DFT results

Calculations on near-interfacial interstitial C in a stack of nitrided SiO2 on the polar faces of 4H-SiC (0.6 Å into the amorphous SiO2 from interface 2, the C face, (000-1), of 4H-SiC against nitrided SiO2, bonded to 1 N + 1 O + 1 Si at charge +2, bonded to 1 N + 1 O + 2 Si at charge -2) with r2SCAN meta-GGA (remark: one site in one model; one charge is only metastable; its depth differs with its charge; the same calculation in HSE06 missed its lab check) yield a +2/+1 CTL referenced to the 4H-SiC VBM of -0.27 eV.